Calculated properties

Q: What does HSE06 ΔSCF on r2SCAN+rVV10 geometries give for a surface Al atom (bonded to 5 O; 0.4 Å below the surface's top heavy atom; one of 10 alike) of clean (1-102)-oriented α-Al2O3 surface (remark: its calibration, in a metal, may not carry over)?
A: The core-level Al 2p3/2 binding energy (from the vacuum level, calibrated to one measured line) is 79.47 eV.

Task: estimate the RPBE ΔSCF on r2SCAN+rVV10 geometries result for a surface Al atom (bonded to 6 Ru and 4 Al, and to Cl and W of the adsorbate; level with the adsorbate-free surface's top heavy atom) beside reacted WOCl4 (split into Cl3OW (on Al and Ru) and Cl (on Al and Ru)) on bare RuAl(110) (coverage 1.00 per nm²) (remark: its lab check passed, but had no case like this; its calibration, in a metal, may not carry over; other products may be lower).
Answer: core-level Al 2p3/2 binding energy (from the Fermi level, calibrated to one measured line) 72.45 eV

Q: What does r2SCAN ΔSCF on r2SCAN+rVV10 geometries give for a surface Al atom (bonded to 6 Ni and 3 Al, and to Cl of the adsorbate; 0.2 Å above the adsorbate-free surface's top heavy atom; one of 4 alike) beside reacted SnCl4 (split into Cl3Sn (on Al and Ni) and Cl (on Al and Ni)) on bare (110) face of NiAl (coverage 1.08 per nm²) (remark: its lab check passed, but had no case like this; its calibration, in a metal, may not carry over; other products may be lower)?
A: The core-level Al 2p3/2 binding energy (from the Fermi level, calibrated to one measured line) is 72.80 eV.